According to PET-OMat-S (machine-learned potential), RhZrTi₄ (#123) has a shear modulus (Hill average) of 40.17 GPa, a Young's modulus (Hill average) of 107.6 GPa, an elastic constant C11 of 172.5 GPa, an elastic constant C12 of 80.30 GPa, an elastic constant C13 of 94.64 GPa and an elastic constant C33 of 126.1 GPa.